Compound & Symmetry & System & Functional & Remark & Ionization potential [eV] \\
\hline
ZrS2Br2 & - & Cl replacing Br in a sheet, x_Cl = 3.57% & GGA-PBEsol & doubtful: the result may have an error that comes from the set-up or the analysis & 6.14 \\
Cs2Y2S3Te & P3m1 & (11-20) surface, 6.2 Å film & r2SCAN+D3(BJ) & - & 3.82 \\